| Formula | Space group | Method | Result |
|---|---|---|---|
| monoclinic Mg3In2S6 | C2/m | DFT-r2SCAN | ε∞ (r2SCAN) 6.06 |
| cubic Sr2GeO4 | Fd-3m | DFT-HSE06 | atomic volume 14.9 Å3/atom |